First-principles data

We ran PBE on CrSeCl [P2<sub>1</sub>3] and found that its largest atomic moment is 2.97 μB, its magnetisation is 0.60 T, its size of the spin polarisation at Fermi level is 100 % and its lead of parallel spins over the best other order is 9 meV per magnetic atom.
When CsFeSi<sub>2</sub>O<sub>6</sub> [P1] is calculated with r2SCAN+U, the largest atomic moment is 3.75 μB and the lead of parallel spins over the best other order is -110 meV per magnetic atom.